First-principles data

Within r2SCAN+rVV10 on r2SCAN geometries, one impact of a neutral 25 eV Ne atom on bare monoclinic HfO2(-111) (incident along the normal, on a line that passes 0.80 Å from O 1.2 Å below the top and 1.59 Å from Hf 1.2 Å below the top, slab at 0 K) (remark: not checked against measurements; one trajectory, not a mean) is found to have a ΔE_lasting = E(relaxed slab with Ne) + E(whatever left it, at rest) − E(untouched slab) − E(free Ne) of 2.28 eV.
One impact of a neutral 25 eV Kr atom on F/Si(100)-(2×1) (two F per dimer, one on each atom) (incident along the normal, on a line that passes 1.31 Å from Si 2.5 Å below the top and 0.63 Å from Si 3.9 Å below the top, slab at 0 K) was studied in r2SCAN+rVV10 on r2SCAN geometries (remark: not checked against measurements; one trajectory, not a mean), where its ΔE_lasting = E(relaxed slab with Kr) + E(whatever left it, at rest) − E(untouched slab) − E(free Kr) equals 6.42 eV.
Within r2SCAN+rVV10 on r2SCAN geometries, one impact of a neutral 25 eV Ar atom on β-Si3N4(0001) with 6.0 NH2 and 6.0 NH per nm², after 6.0 exchanges per nm² of NH2 for Cl (incident along the normal, on a line that passes 0.08 Å from H 0.7 Å above the top and 0.49 Å from N 0.1 Å below the top, slab at 0 K) (remark: not checked against measurements; one trajectory, not a mean) is found to have a lasting change in total energy on going from the undisturbed target and free incident particle to the relaxed target plus any departed particles at rest of 2.03 eV.
One impact of a neutral 50 eV Ar atom on Mo(110)-(2×1)-O, 0.5 ML O in threefold hollow sites (incident along the normal, on a line that passes 0.97 Å from Mo 0.1 Å below the top and 1.70 Å from Mo at the top, slab at 0 K) was studied in RPBE on r2SCAN geometries (remark: not checked against measurements; a longer run might end differently; one trajectory, not a mean), where its lasting change in total energy on going from the undisturbed target and free incident particle to the relaxed target plus any departed particles at rest equals 0.28 eV.
One impact of a neutral 25 eV Ar atom on bare Ge(100)-p(2×2) surface with asymmetric dimers (incident along the normal, on a line that passes 1.00 Å from Ge 1.6 Å below the top and 1.57 Å from Ge 3.0 Å below the top, slab at 0 K) was studied in RPBE on r2SCAN geometries (remark: not checked against measurements; not converged with the k-mesh; one trajectory, not a mean), where its lasting change in total energy on going from the undisturbed target and free incident particle to the relaxed target plus any departed particles at rest equals 3.37 eV.
One impact of a neutral 25 eV Ar atom on (100) face of Si0.5Ge0.5 with a dimer reconstruction of 2×1 periodicity and one chemisorbed chlorine per dimer atom (incident along the normal, aimed at a point 0.1 Å from the highest Si atom, on a line that passes 0.64 Å from Cl 1.9 Å above the top and 0.10 Å from Si at the top, slab at 0 K) was studied in RPBE on r2SCAN geometries (remark: not checked against measurements; a longer run might end differently; one trajectory, not a mean), where its lasting change in total energy on going from the undisturbed target and free incident particle to the relaxed target plus any departed particles at rest equals 3.40 eV.
One impact of a neutral 50 eV Ar atom on bare (111) face of Cu (incident at 30° from the normal, on a line that passes 0.53 Å from Cu at the top and 1.92 Å from Cu at the top, slab at 0 K) was studied in RPBE on r2SCAN geometries (remark: not checked against measurements; one trajectory, not a mean), where its lasting change in total energy on going from the undisturbed target and free incident particle to the relaxed target plus any departed particles at rest equals 1.32 eV.
One impact of a neutral 25 eV Ar atom on α-quartz SiO2(0001) with 9.7 geminal silanols per nm², after adding 2.8 HCl per nm² (incident along the normal, aimed at a point 0.1 Å from the highest Si atom, on a line that passes 1.83 Å from H 1.2 Å above the top and 1.46 Å from H 0.7 Å above the top, slab at 0 K) was studied in r2SCAN+rVV10 on r2SCAN geometries (remark: not checked against measurements; a longer run might end differently; one trajectory, not a mean), where its lasting change in total energy on going from the undisturbed target and free incident particle to the relaxed target plus any departed particles at rest equals 3.85 eV.